First-principles data

| Compound | Space group | Method | Net magnetic moment [μB per atom] |
|---|---|---|---|
| K2Ni3S4 | No. 70 | DFT (r2SCAN) | 0.00 |
| Cs7Co2O6(O2)2 | No. 8 | r2SCAN+U | 0.00 |
| GeCl | No. 164 | r2SCAN+rVV10 | 0.00 |
| BaGdCuSe3 | No. 63 | r2SCAN+rVV10 | 0.00 |
| Rb2LuYO4 | No. 51 | DFT (r2SCAN) | 0.00 |
| LiB6S3 | C2/m | DFT (PBE) | 0.00 |
| MgAg2Sn | No. 139 | DFT (PBE) | 0.00 |
| In2SiSe4 | No. 23 | r2SCAN+rVV10 | 0.00 |